DFT results

When tetragonal Au-Mn-Al compound Au2MnAl [#123] is calculated with r2SCAN meta-GGA, the DOS at E_F is 0.28 per eV per atom.
When HgSe [Pnma] is calculated with r²SCAN+rVV10, the E_form is -0.21 eV atom⁻¹. Experimentally, HgSe (sphalerite, F-43m) has a formation enthalpy of -58.6 kJ/mol.
We ran r2SCAN meta-GGA on cubic Pd-Ag-Au-In compound PdAgAuIn [#216] and found that its minimum Ag–Au interatomic distance is 2.83 Å, its minimum Pd–Ag interatomic distance is 2.83 Å and its minimum Pd–In interatomic distance is 2.83 Å.
We ran r2SCAN meta-GGA on monoclinic yttrium iron boride Y4Fe3B6 [#12] and found that its worst-axis ρ_0λ is 67.2 ×10⁻¹⁶ Ω m².
We ran r2SCAN meta-GGA on hexagonal La-Ni-Al compound LaNi3Al2 [#191] and found that its DOS at E_F is 0.54 per eV per atom.
When Fe3RhIr [Cmcm] is calculated with r2SCAN meta-GGA, the electron occupation of the 3d subshell per iron atom is 6.5, the centre of gravity of the occupied Fe 3d states with respect to the Fermi energy is -3.48 eV, the electron occupation of the 4d subshell per rhodium atom is 8.4, the centre of gravity of the occupied Rh 4d states with respect to the Fermi energy is -3.25 eV, the electron occupation of the 5d subshell per iridium atom is 8.1 and the centre of gravity of the occupied Ir 5d states with respect to the Fermi energy is -3.33 eV.
We ran r2SCAN meta-GGA on Ca2Mg2Cu [Ibam] and found that its minimum Mg–Cu interatomic distance is 2.74 Å and its minimum Ca–Cu interatomic distance is 3.04 Å.
We ran r2SCAN meta-GGA on tetragonal Y-Ni-In compound Y4NiIn3 [#123] and found that its ħω_p is 3.94 eV, its root-mean-square Fermi velocity is 5.23 ×10⁵ m/s, its product of resistivity and mean free path is 18.0 ×10⁻¹⁶ Ω m², its lowest plasma frequency ω_p is 3.14 eV, its ω_p,max is 4.29 eV and its ρλ product along the best axis is 15.5 ×10⁻¹⁶ Ω m².
When tetragonal Ta-Mn-Ru compound Ta3Mn2Ru [#123] is calculated with r2SCAN meta-GGA, the DOS at E_F is 0.35 per eV per atom.
We ran r2SCAN meta-GGA on orthorhombic La-Pt-Cu-Zn compound La2PtCuZn4 [#38] and found that its ħω_p is 3.34 eV, its root-mean-square Fermi velocity is 4.47 ×10⁵ m/s, its product of resistivity and mean free path is 20.9 ×10⁻¹⁶ Ω m², its lowest plasma frequency ω_p is 2.83 eV, its ω_p,max is 3.90 eV and its ρλ product along the best axis is 16.6 ×10⁻¹⁶ Ω m².
When the 119Sn Mössbauer spectrum of tetragonal calcium lanthanum tin nitride Ca2LaSnN [#123] is calculated with r2SCAN meta-GGA, the Sn IS vs. CaSnO3 or SnO2 is 1.74 mm/s, the quadrupole splitting ΔE_Q of Sn is -0.10 mm/s, the V_zz(Sn) is 1.16 ×10²¹ V/m² and the η_Q(Sn) is 0.00.
When trigonal calcium rhodium oxide CaRh2O6 [#162] is calculated with r2SCAN meta-GGA, the average electron effective mass is 3.20 m₀.